Simulation summary

[GFN1-xTB (tight binding)] GeSi (P21, #4): enthalpy of mixing ΔH_mix with respect to pure P43212 germanium and P43212 silicon = -61.86 meV/atom